DFT results

With ωB97X-D3(BJ), we obtain for gaseous In(O)H⁻ (doublet, anion of: hydridooxoindium) a R_In–O of 1.917 Å, a R_In–H of 1.834 Å and an angle H-In-O of 123 deg.

Calculations on CaRu2P2 (I4/mmm) (r2SCAN structure) with LAK yield a resistivity–mean free path product for transport along a, constant-λ approximation of 21.5 ×10⁻¹⁶ Ω m², a (ρ₀λ)_c, constant mean free path of 14.7 ×10⁻¹⁶ Ω m² and a resistivity-mean free path product ρλ in the constant-λ approximation (from the orientationally averaged conductivity) of 18.7 ×10⁻¹⁶ Ω m².

Calculations on the Ruddlesden–Popper (RP) compound Ba2ZrO4 ((001) film at +2% biaxial strain, space group P42/ncm, the ideal Ruddlesden-Popper cell's axes a ≤ b, single domain at 0 K and fixed strain) with DFT-PBEsol (remark: not checked against measurements) yield a directionally averaged static relative permittivity εr of 44.8, a static relative permittivity along the film normal of 18.8, a total (electronic + ionic) dielectric constant along a of 57.8, a static permittivity in the b direction of 57.8 and a static dielectric tensor component εcc of 18.8.

With DFT-HSE06, we obtain for an O atom (bonded to 4 In at 2.07 to 2.23 Å; 6.7 Å into the amorphous In2O3 from the interface) in a stack of amorphous HfO2 on amorphous In2O3 (remark: one small model of the interface) a ground-state intrinsic atomic orbital (IAO) charge on the oxygen atom of -0.81 e.

With HSE06-D3(BJ)//r2SCAN+rVV10 with a CCSD(T) cluster correction, we obtain for the reaction SnH2* → Sn* + H2(g) (elimination from an adsorbed fragment; the group's H leaves with one of its own H atoms) bridging neighbouring atoms of two dimers in one row (Ge and Ge) on otherwise H-terminated Si(001)-(2×1) with a top layer of Ge (2.36 nm² cell) (remark: not checked against measurements) a ΔE to the non-interacting products (reaction energy) of 0.40 eV, an energy of reaction to the adsorbed products (desorption not included) of 0.31 eV and an E_des of the gaseous product of 0.09 eV.

With ωB97M-V//ωB97X-D3(BJ), we obtain for gaseous HfCpF3 (name: (cyclopentadienyl)trifluorohafnium) (remark: the ion is at best metastable) a Hf 5d weight in the excess-electron MO of the relaxed anion of 56 %, a Hf 6s weight in the excess-electron MO of the relaxed anion of 26 %, a C 2p weight in the excess-electron MO of the relaxed anion of 7 %, a F 2p weight in the excess-electron MO of the relaxed anion of 5 %, a proportion of the added electron's orbital lying outside the occupied shells of the free atoms at the optimized anion geometry of 6 % and an rms radius of the anion orbital holding the extra electron after geometry relaxation of 1.9 Å.

Calculations on a Cl atom (in AlCl2; bonded to Al; one of 2 alike) of reacted AlMeCl2 (split into AlCl2 (on Si) and CH3 (on Si)) on bare Si(100) p(2×2) surface with tilted dimers (coverage 0.85 per nm²) with r2SCAN ΔSCF on r2SCAN+rVV10 geometries (remark: not checked against measurements; other products may be lower) yield a core-level Cl 2p3/2 binding-energy shift (relative to Cl bonded to Al in gaseous AlMeCl2) of -1.32 eV, an initial-state part of the Cl 2p3/2 shift (relative to Cl bonded to Al in gaseous AlMeCl2) of 0.50 eV and a final-state (screening) part of the Cl 2p3/2 shift (relative to Cl bonded to Al in gaseous AlMeCl2) of -1.82 eV.

With optB88-vdW//rev-vdW-DF2, we obtain for the reaction of adsorbed hfac with adsorbed H2O to give adsorbed Hhfac and adsorbed OH on Ir(111) (Hhfac: hexafluoroacetylacetone (enol), hfac: hexafluoroacetylacetonate) (remark: not checked against measurements) a ΔE_rxn (species adsorbed separately) of 0.21 eV.

Calculations on gaseous SnF(OH) (name: fluoro(hydroxo)tin) with binary-encounter-Bethe (BEB) theory on Hartree-Fock orbitals with an ωB97M-V threshold (remark: not checked against measurements) yield an electron-impact TICS at 100 eV of 6.04 Å², an electron-impact TICS at 200 eV of 5.05 Å², an electron-impact TICS at 500 eV of 3.11 Å² and an electron-impact TICS at 1000 eV of 1.92 Å².

Calculations on RbGa7 (R-3m) (r2SCAN structure) with LAK yield an average carrier speed at the Fermi level of 5.90 ×10⁵ m/s.

With rev-vdW-DF2//r2SCAN+rVV10, we obtain for the removal of one surface atom as AlCl3(g) on AlN(10-10) slab, initially bare, with Cl surface coverage of 4.3 atoms per square nanometre (0.93 nm² cell) (remark: not checked against measurements; a rebuilt layer, which a real surface needn't reach; an upper bound) a removal energy of the most easily removed site found, with surface species providing any ligands of 6.60 eV.

Calculations on CH3NH* → CH2NH* + H* on C49 TiSi2(021) (Si-terminated, a < c < b setting) with harmonic transition-state theory on RPBE//rev-vdW-DF2 yield a log10 of the forward rate constant in s⁻¹ at 200 °C of -3.5, a log10 of the forward rate constant in s⁻¹ at 300 °C of -0.6 and a log10 of the forward rate constant in s⁻¹ at 400 °C of 1.4.